pristine copper (111) substrate, Cl atom (in ClH2Si; bonded to Si) of the adsorbed product of the step SiH2Cl2 → SiH2Cl* + Cl*, surface coverage 1.14 nm⁻² by r²SCAN ΔSCF on r²SCAN+rVV10 geometries (remark: not checked against measurements; the product may have lower forms) -> core-level Cl 2p3/2 binding-energy shift (relative to Cl bonded to Si in gaseous SiH2Cl2, after adding the adsorbate-free surface's work function) -2.73 eV, initial-state part of the Cl 2p3/2 shift (relative to Cl bonded to Si in gaseous SiH2Cl2, after adding the adsorbate-free surface's work function) 0.14 eV, final-state (screening) part of the Cl 2p3/2 shift (relative to Cl bonded to Si in gaseous SiH2Cl2, after adding the adsorbate-free surface's work function) -2.87 eV